DFT results

Formula	Symmetry	Case	Functional	Result
Ru$_5$Pt	P-6m2, #187	-	PET-OMAD-S (machine-learned potential)	shear modulus (Hill average) 155.9 GPa; Young's modulus (Hill average) 400.3 GPa; elastic constant C11 546.3 GPa; elastic constant C12 186.6 GPa; elastic constant C13 187.2 GPa; elastic constant C33 559.9 GPa
ordered Y$_2$NiAl$_{0.5}$Ga$_{0.5}$	P4/mmm, #123	-	SevenNet-l3i5 (machine-learned potential)	energy of mixing from Y2NiGa and Y2NiAl in the P4/mmm structure 1.427 meV/atom
SnPtSe4	P-3m1	W substituting for Sn, 1 in 4	r2SCAN+rVV10	lattice constant a 3.788 Å; lattice constant c 11.14 Å; mean distance from the doped site to its 6 nearest neighbours 2.539 Å; change in volume per atom -3.487 %
KAg3CdC6N6	P312	neutral N vacancy, 34-atom cell	LDA	net spin moment of the cell 1 μB; largest spin moment on one atom 0.864 μB
Na2BaSiSe4	I-42m	(100) surface, 7.4 Å film	HSE06	ionization energy 6.44 eV
Be$_3$ZnCd$_2$Se$_3$Te$_3$	P31m, #157	(10-10) face, 18.3 Å film	HSE06	calculated smallest direct gap 2.532 eV
Ti4GeC2P	P-6m2	neutral C vacancy, 32-atom cell, from the pure elements	r2SCAN+D3(BJ)	formation energy 3.17 eV
VCr	Cmmm	(010) surface, 6.2 Å film	LDA	density of states within about 0.2 eV of the Fermi level 1.257 states/eV per atom